Calculated properties

* La2O [P4/mmm], (110) surface, 5.1 Å film: r2SCAN+SOC theoretical band gap Eg 0.00 eV